coincidence interface of tetragonal WSi2(110) with N-terminated TiN(111), 4:9 coincidence cell, rotation angle 0.2°, TiN strained by 1.2% and 0.4% by r2SCAN (remark: this method missed its lab check; an idealized interface; a lower structure may exist) → work of adhesion, W_ad 2.51 J m-2, interfacial work of separation, each face keeping its own interfacial atoms 3.21 J m-2
fcc-Rh(111)/hcp-Ti(0001)/fcc-Rh(111) with a 4-atomic-layer Ti film, layers given from bottom to top, coincidence supercell of 16:13:16 surface cells, strain ≤ 1%, close-packed directions rotated by 14° then 14° from one crystal to the next, both leads in the same orientation by PBEsol (remark: the same calculation in r2SCAN missed its lab check; an idealized interface) → work of adhesion between the Ti and the upper Rh 5.70 J m-2
Al-terminated θ-CuAl2(110) / 4 atomic planes of Mo2N (fcc metal with ordered N in half of its octahedral holes)(001) / Al-terminated θ-CuAl2(110) junction, layers given from bottom to top, coincidence supercell of 5:6:5 surface cells, strain ≤ 3.2%, close-packed directions rotated by 16° then 16° from one crystal to the next by r2SCAN (remark: this method missed its lab check; an idealized interface; a lower structure may exist) → adhesion work between Mo2N and the top CuAl2 2.10 J m-2
Cu(111) / Rh(111) heterojunction, both fcc, lowest-energy arrangement of 3 small cells, stack read upward, surface cells matched 13:12, imposed strain up to 1.1%, close-packed-row misorientation 16°, two-plane interfacial mixing by random swaps of ~25% of those planes' atoms by RPBE (remark: the same calculation in r2SCAN missed its lab check; the mixing is imposed, and needn't be stable) → work of adhesion of rhodium on copper, including the energy of demixing 2.33 J m-2
fcc Rh(111)/N-terminated NaCl-type TiN(111) (11 atomic layers)/fcc Rh(111) stack, bottom-to-top order, 9:7:9 commensurate interface supercell (surface cells per layer), max. strain 1.2%, layer-to-layer twist of close-packed rows 19°, then 19°, top electrode twinned with respect to the bottom one by PBEsol (remark: the same calculation in r2SCAN missed its lab check; an idealized interface) → interfacial adhesion energy of the top Rh on TiN 2.48 J m-2
coincidence interface of Ir(111) with Ti-terminated TiN(111), 16:13 coincidence cell, rotation angle 13.9°, TiN strained by 0.8% and 0.8% by r²SCAN+rVV10 (remark: the same calculation in r2SCAN missed its lab check; an idealized interface) → work of adhesion, W_ad 6.51 J m-2
Al-terminated θ-CuAl2(110) / 4 atomic planes of bcc Mo(110) / Al-terminated θ-CuAl2(110) junction, layers given from bottom to top, coincidence supercell of 5:15:5 surface cells, strain ≤ 3.6%, close-packed directions rotated by 2° then 2° from one crystal to the next by PBEsol (remark: the same calculation in r2SCAN missed its lab check; an idealized interface) → work of adhesion per unit area between molybdenum and the upper CuAl2 crystal 3.27 J m-2
hcp Ru(0001) / 7 atomic planes of bcc Mo(110) / hcp Ru(0001) junction, layers given from bottom to top, coincidence supercell of 15:14:15 surface cells, strain ≤ 1.8%, close-packed directions rotated by 11° then 11° from one crystal to the next by r2SCAN (remark: this method missed its lab check; an idealized interface) → work of adhesion between the Mo and the upper Ru 4.98 J m-2
coincidence interface of Al3Sc(111) with Ta-terminated WC-type TaN(0001), 1:4 coincidence cell, rotation angle 0°, TaN strained by -1.6% and -1.6% by RPBE (remark: the same calculation in r2SCAN missed its lab check; an idealized interface) → work of adhesion, W_ad 3.76 J m-2
B20 CoSi(001) / 4 atomic planes of hcp Ru(0001) / B20 CoSi(001) junction, layers given from bottom to top, coincidence supercell of 5:15:5 surface cells, strain ≤ 1.7%, close-packed directions rotated by 3° then 3° from one crystal to the next by RPBE (remark: the same calculation in r2SCAN missed its lab check; an idealized interface) → work of adhesion per unit area between ruthenium and the upper CoSi crystal 3.08 J m-2
the fcc Cu(111) / fluorite AuAl2(110) junction, listed from the bottom up, matched at 14:3 surface cells, strained by up to 1.5%, each crystal's close-packed rows turned from the last one's by 4° by PBEsol (remark: the same calculation in r2SCAN missed its lab check; an idealized interface) → work of adhesion of AuAl2 on Cu 2.64 J m-2
bcc Mo(110) / Si-terminated fluorite CoSi2(111) junction, from bottom to top, interface supercell of 15:8 surface cells, strain no more than 2.4%, close-packed rows 5° off those of the crystal before by PBEsol (remark: the same calculation in r2SCAN missed its lab check; an idealized interface; a layer is distorted or partly rebuilt) → work of adhesion of CoSi2 on Mo 3.83 J m-2
coincidence interface of Ir(111) with β-Si3N4(0001), 25:3 coincidence cell, rotation angle 30°, Si3N4 strained by 3.2% and 3.2% by r²SCAN+rVV10 (remark: the same calculation in r2SCAN missed its lab check; an idealized interface) → work of adhesion, W_ad 2.90 J m-2
fcc Cu(111) / 4 atomic planes of hcp Ti(0001) / hcp Ru(0001) junction, layers given from bottom to top, coincidence supercell of 19:13:16 surface cells, strain ≤ 2.4%, close-packed directions rotated by 10° then 14° from one crystal to the next by RPBE (remark: the same calculation in r2SCAN missed its lab check; an idealized interface) → work of adhesion (between the lower Cu and the Ti) 2.73 J/m², work of adhesion between the Ti and the upper Ru 4.38 J m-2
MnP-type NiSi(010) / one sheet of graphene / MnP-type NiSi(010) junction, bottom to top, 3:16:3 surface-cell match, max strain 1.9%, close-packed rows of each layer rotated 10° then 10° from the layer below, zigzag rows for the sheet by rev-vdW-DF2 (remark: the same calculation in r2SCAN missed its lab check; an idealized interface; a lower structure may exist) → work of adhesion (between the graphene and the upper NiSi) 0.35 J/m²
rock-salt TiN(001) / L12 Al3Sc(111) junction, listed bottom to top, 10:3 surface-cell match, strain ≤ 1.8%, close-packed rows parallel by r2SCAN (remark: this method missed its lab check; an idealized interface) → work of adhesion between TiN (bottom) and Al3Sc (top) 1.27 J m-2
MnP-type NiSi(010) / Si-terminated fluorite NiSi2(111) junction, from bottom to top, interface supercell of 4:9 surface cells, strain no more than 1.7%, close-packed rows 13° off those of the crystal before by PBEsol (remark: the same calculation in r2SCAN missed its lab check; an idealized interface) → work of adhesion between NiSi (bottom) and NiSi2 (top) 2.35 J m-2
CsCl-type NiAl(110) / 6 atomic planes of Ta-terminated anti-CdI2-type Ta2N(0001) / CsCl-type NiAl(110) junction, layers given from bottom to top, coincidence supercell of 8:11:8 surface cells, strain ≤ 3.2%, close-packed directions rotated by 8° then 8° from one crystal to the next by RPBE (remark: the same calculation in r2SCAN missed its lab check; an idealized interface) → adhesion work between Ta2N and the top NiAl 3.35 J m-2
Rh(111) under a methylated silica monolayer that faces it with 2 methyl groups and 2 hydroxyl groups per Si8O12 cell, a proxy for a low-k dielectric by RPA (remark: not checked against measurements; an idealized interface; sensitive to the k-points) → work of adhesion, W_ad 0.164 J m-2
the bcc Mo(110) / CsCl-type OsAl(110) junction, listed from the bottom up, matched at 4:2 surface cells, strained by up to 2.6%, close-packed rows parallel by PBEsol (remark: the same calculation in r2SCAN missed its lab check; an idealized interface) → work of adhesion of OsAl on Mo 5.95 J m-2
bcc Mo(110)/Ta-terminated NaCl-type TaN(111) (15 atomic layers)/bcc Mo(110) stack, layers given from bottom to top, coincidence supercell of 6:5:6 surface cells, strain ≤ 0.9%, close-packed directions rotated by 19° then 19° from one crystal to the next by PBEsol (remark: the same calculation in r2SCAN missed its lab check; an idealized interface; a layer is distorted or partly rebuilt) → interfacial adhesion energy of the top Mo on TaN 5.43 J m-2
fcc Cu(111) / 7 atomic planes of Ta-terminated rock-salt TaN(111) / 4 atomic planes of hcp Ru(0001) / fcc Cu(111) junction, listed from the bottom up, matched at 13:9:12:13 surface cells, strained by up to 1.6%, each crystal's close-packed rows turned from the last one's by 14° then 30° then 16°, the two leads aligned by r2SCAN (remark: this method missed its lab check; an idealized interface; a lower structure may exist) → interfacial work of adhesion between TaN and the underlying Cu 4.03 J m-2, work of adhesion (between the TaN and the Ru) 5.94 J/m², work of adhesion between the Ru and the upper Cu 3.31 J m-2
fcc Rh(111) / 1 atomic plane of bcc Mo(110) / fcc Rh(111) junction, bottom-to-top order, 6:5:6 commensurate interface supercell (surface cells per layer), max. strain 3%, layer-to-layer twist of close-packed rows 19°, then 19°, top electrode twinned with respect to the bottom one by RPBE (remark: the same calculation in r2SCAN missed its lab check; an idealized interface; a layer is distorted or partly rebuilt) → work of adhesion between the Mo and the upper Rh 4.87 J m-2
Al-terminated θ-CuAl2(110) / 4 atomic planes of bcc Ta(110) / Al-terminated θ-CuAl2(110) junction, layers given from bottom to top, coincidence supercell of 4:10:4 surface cells, strain ≤ 1.8%, close-packed directions rotated by 3° then 3° from one crystal to the next by PBEsol (remark: the same calculation in r2SCAN missed its lab check; an idealized interface; a layer is distorted or partly rebuilt; a lower structure may exist) → work of adhesion per unit area between tantalum and the upper CuAl2 crystal 3.25 J m-2